At the DFT-HSE06 level, BaIrPtO6 in P312 (+1% biaxial strain in the (0001) plane) shows a net magnetization of 0.33 μB/atom.
According to DFT-PBEsol, CrNi2Rh in P4/mmm has a net magnetization of 0.36 μB/atom.
At the r2SCAN+rVV10 level, CdMoF6 in R-3 (+0.8% biaxial strain in the (0001) plane) shows a net magnetization of 0.25 μB/atom.
At the r2SCAN+SOC level, CsCl-type MnPd (-2% biaxial strain in the (111) plane) (remark: not the ground state) shows a net magnetization of 2.26 μB/atom.